DFT results

- cubic yttrium oxide [Ia-3, cubic], substitutional N impurity at the O site complexed with an Y vacancy, charge -3, spin 1/2, on the Y site with 6 O at a mean 2.28 Å, about C1 symmetry, nucleus: Y with 1 N at 2.23 Å and 5 O at 2.23 to 2.43 Å, 2.23 Å from the atom with the most spin: HSE06 (remark: the isotropic part lacks core polarization) isotropic ⁸⁹Y hyperfine coupling a 9.96 MHz, axial ⁸⁹Y hyperfine coupling b (A∥ = a + 2b) -0.64 MHz
- SiO2 film on Si3N4, O vacancy (charge 0; 0.4 Å into the amorphous SiO2 from the interface; nearest its centre are Si at 1.4 Å, Si at 1.4 Å and O at 2.3 Å) in a stack: PBEsol on HSE06 geometries (remark: atoms' shifts narrowly missed their lab check; one small model of the interface) initial-state Si 2p binding-energy shift caused by the defect (mean over 2 atoms 3.7 Å from the defect's centre) -0.02 eV, initial-state Si 2p binding-energy shift caused by the defect (one atom 3.8 Å from the defect's centre) 0.02 eV, initial-state O 1s binding-energy shift caused by the defect (one atom 3.8 Å from the defect's centre) 0.03 eV
- reaction Mo(PhMe)2* → Mo(cyclo[C(CH2)CHCHCHCHCH])(PhMe)* + H* on Mo(110) precovered with 1.1 PhMe per nm², 1.75 nm² cell: harmonic transition-state theory on rev-vdW-DF2 (remark: this method missed its lab check on clean surfaces' barriers; the barrier may be far too high, as the path may not begin at the reactant's lowest pose; may be too fast, as any rise to the separated fragments isn't counted) log10 of the forward rate constant in s⁻¹ (200 °C) 10.0, log10 of the forward rate constant in s⁻¹ (300 °C) 10.6, log10 of the forward rate constant in s⁻¹ (400 °C) 11.0
- oxygen vacancy with F added, close to the interface between Al2O3 and In-terminated InP(001), 0.1 Å into the amorphous Al2O3 from interface 1, the upper cation-terminated (001) face of InP against Al2O3: HISS (remark: one site in one model; includes a wider rearrangement of the stack; a lower structure may be missing; not checked against measurements) binding energy (positive if bound) relative to a free F atom (Fermi level at the VBM of InP) 6.38 eV